Computed values

We ran PBEsol on GaSb (I-4m2) and found that its formation energy per atom is 0.01 eV per atom. Experimentally, GaSb (F-43m) has a formation enthalpy of -0.215 eV/atom (298 K).
We ran PBE on trigonal AuGaAlP3 (No. 156) and found that its formation energy per atom is -0.19 eV per atom.
We ran PBEsol on tetragonal Gd2O3 (No. 115) and found that its formation energy per atom is -3.37 eV per atom. As measured, Gd2O3 (Ia-3) has a formation enthalpy of -1819.6 kJ/mol, or -3.7718 eV/atom (298.15 K).
When monoclinic Ti3PtSi4 (No. 6) is calculated with PET-OMat-S (machine-learned potential), the formation energy per atom is -0.59 eV per atom.
When orthorhombic MoTi3Si4 (No. 47) is calculated with PBEsol, the formation energy per atom is -0.51 eV per atom.
When trigonal TiSiC2 (No. 156) is calculated with PW91 (remark: doubtful: it includes the strain energy of another functional's geometry), the formation energy per atom is -0.21 eV per atom.
We ran MACE-MPA-0 (machine-learned potential) on tetragonal MoNi (No. 123) and found that its formation energy per atom is 0.01 eV per atom.
We ran r²SCAN on tetragonal CuFeSe2 (No. 111) (remark: not the ground state; doubtful: it includes the strain energy of another functional's geometry) and found that its formation energy per atom is -0.19 eV per atom.